{"formula": "amorphous InGaZnO4 of low density (4.75 g/cm³)", "case": "O atom (bonded to 2 In and 1 Zn; 2.95 Å from the defect) at interstitial H (charge +1; as a hydroxyl; nearest metals Ga at 2.4 Å, Zn at 2.6 Å, Ga at 3.2 Å, In at 3.2 Å and Ga at 3.4 Å)", "xc": "r²SCAN", "remark": "such values missed their lab check; a learned potential made the glass; includes a lasting rearrangement of the glass", "oxygen-17 quadrupolar coupling C_Q [MHz]": 4.37, "η_Q": 0.44}